Calculated properties

r2SCAN run on Ti8GeSi7 (P-1), neutral point defect Vac_Ge, Ge-rich finished: unrelaxed formation energy = 2.67 eV
r²SCAN+rVV10 run on Ba2PtIn (Cm) finished: volume = 40.7 Å³/atom
r²SCAN+rVV10 with HSE06 band edges run on Sr2Ge2Se5 (P21/c), point defect S_Se, site 4e at 0.32 0.51 0.29, in the growth that favours it most (remark: further charges may be stable) finished: formation energy with Fermi level in mid gap = 0.00 eV
r2SCAN run on LaSc(PO4)2 (P-3m1), (0001) surface, ending in half a plane of LaO2 over P finished: empty surface states below conduction bottom = 0.65 eV, tensile surface stress averaged over directions = -0.8 N/m
r2SCAN run on Pr3InO (Pm-3m), (100) surface, ending in PrIn over Pr2O and, on the other side, ending in Pr2O over PrIn finished: mean surface energy = 0.97 J/m², mean tensile surface stress averaged over directions = 1.3 N/m
r²SCAN+rVV10 with HSE06 band edges run on zinc-blende InAs (F-43m), Cd on In's site finished: transition level above valence band (0/-1) = 0.02 eV, transition level below conduction band (0/-1) = 0.40 eV; vs experimental value: InAs (F-43m): defect level above the valence band 11 meV (for Cd, acceptor), defect level above the valence band 20 meV (for Cd, acceptor)
r2SCAN run on Ba3In2Al3 (P63/mmc), (10-11)-oriented surface, terminated by Ba (out of BaAl), with Ba, Al (out of BaAl) and Ba beneath finished: work function = 2.10 eV
r2SCAN run on YbAgSi (P-62m) finished: computed band gap = 0.00 eV